Calculated properties

| crystal | space group | system | theory | remark | result |
|---|---|---|---|---|---|
| CdPbBr$_2$I$_2$ | C2/m, monoclinic | - | r2SCAN+rVV10 | - | hole mass (harmonic mean over directions) 0.818 m_e |
| SnZr$_2$HfO$_8$ | P$\bar{4}$2m, tetragonal | - | PBEsol | doubtful: two programs disagree under PBEsol | hole mass (harmonic mean over directions) 2.902 m_e |
| ullmannite-type IrSbS | - | - | MS2 | - | hole mass (harmonic mean over directions) 0.469 m_e |
| Sc$_2$Se$_3$ | R$\bar{3}$c, rhombohedral | - | AM05 | - | hole mass (harmonic mean over directions) 0.310 m_e |
| Sr3CaZr4O12 | Pm | - | MS0 | doubtful | hole mass (harmonic mean over directions) 4.204 m_e |
| Ge6SnSe8 | R-3 | - | r2SCAN+rVV10 | - | hole mass (harmonic mean over directions) 0.946 m_e |
| NbYSe$_4$ | I4$_1$/a, tetragonal | - | PBEsol | doubtful | hole mass (harmonic mean over directions) 0.679 m_e |
| Li6TaNbO8 | Pm | - | r2SCAN | doubtful | hole mass (harmonic mean over directions) 4.131 m_e |
| Ba$_2$Ca$_2$SbBiS | I4mm, tetragonal | - | PBEsol | doubtful | hole mass (harmonic mean over directions) 0.188 m_e |
| AgLaCdF6 | P-6 | - | PBEsol | doubtful | hole mass (harmonic mean over directions) 8.218 m_e |
| In$_3$Al$_2$AgSe$_8$ | P$\bar{4}$, tetragonal | - | PBEsol | - | hole mass (harmonic mean over directions) 0.869 m_e; shear modulus (Hill average) 16.60 GPa; Young's modulus (Hill average) 42.78 GPa; highest zone-centre vibration of the computed cell 383.2 cm⁻¹; energy of mixing from AgIn5Se8 and AgAl5Se8 in the P-42m structure -3.658 meV/atom; Poisson's ratio (Hill average) 0.288 |
| Ba$_4$PI$_5$ | C2/m, monoclinic | - | PBEsol | doubtful | hole mass (harmonic mean over directions) 2.809 m_e |
| BiCuRb$_5$Sb | R3m, rhombohedral | - | AM05 | - | hole mass (harmonic mean over directions) 1.094 m_e; energy of mixing from Rb5CuSb2 and Rb5CuBi2 in the R-3m structure 0.593 meV/atom |
| Os$_2$Sb$_2$TeS | P$\bar{1}$, triclinic | - | PBEsol | - | hole mass (harmonic mean over directions) 0.674 m_e; energy of mixing from OsSbTe and OsSbS in the P21/c structure 57.18 meV/atom |
| AgC$_4$N$_3$ | Ima2, orthorhombic | 2D sheet, 1 layer | HLE16 | - | hole mass (harmonic mean over directions) 1.966 m_e |
| AgNa$_2$Cl$_3$ | Immm, orthorhombic | - | PBEsol | doubtful | hole mass (harmonic mean over directions) 1.389 m_e |